{"formula": "α-cristobalite SiO2(101) slab bearing 4.9 single silanols (≡Si-OH) per square nanometer of surface", "case": "band of the O-H stretch of OH bonded to Hf and Si (one mode per cell) at the reacting site after the step Hf-O-H* + SiCl4 → Hf-O-SiCl3* + HCl (earlier: HfCl4 binds at O-H and loses Cl as HCl, then H2O replaces the grafted group's Cl with OH, releasing HCl (three times)), cell area 1.6 nm²", "xc": "PBEsol", "remark": "the product may have lower forms", "average interatomic distance in the bonds that stretch [Å]": 0.982}
{"formula": "otherwise H-terminated Si(110)", "case": "band of the Ge-H stretch of GeH bonded to two Ge and two Si (one mode per cell) at the reacting site after the step GeH3* → GeH* + H2(g) (at two bonded surface atoms (Ge-GeH3 and Ge-H)), cell area 1.3 nm²", "xc": "r2SCAN+rVV10", "remark": "the product may have lower forms", "average interatomic distance in the bonds that stretch [Å]": 1.546, "longitudinal Cartesian force constant between the bonded atoms [eV/Å²]": 14.4}
{"formula": "(0001)-oriented β-Si3N4 with 6.0 NH2 and 6.0 NH surface species per nm²", "case": "band of the antisymmetric N-H stretch of weakly hydrogen-bonded NH2 bonded to Si (5 modes per cell) at the reacting site before the step N-H* + Hf(NEtMe)4 → N-Hf(NEtMe)3* + HNEtMe, cell area 1.5 nm²", "xc": "rev-vdW-DF2", "average interatomic distance in the bonds that stretch [Å]": 1.021}